Computed values

Crystal  Space group  Method  Result
Hf2NiGa3  R-3m  GGA-PBEsol  near-Fermi-level density of states (DOS, window half-width ≈ 0.4 eV) 0.733 states/eV per atom
InB3N2As2  P3m1  PET-MAD-S 1.6 (machine-learned potential)  C11 -128.6 GPa; C12 476.6 GPa; C13 51.87 GPa; C33 403.5 GPa; C44 34.71 GPa